DFT results

When the gas-phase dissociation SnH3Me → SnH2Me + H is calculated with ωB97M-V//ωB97X-D3(BJ) (remark: not checked against measurements), the bond dissociation energy at 0 K is 3.23 eV.

When the gas-phase dissociation HfCl2(NMe2) → HfCl2 + NMe2 is calculated with B2GP-PLYP-D3(BJ)//ωB97X-D3(BJ) (remark: not checked against measurements; spin-contaminated), the bond dissociation energy at 0 K is 4.21 eV.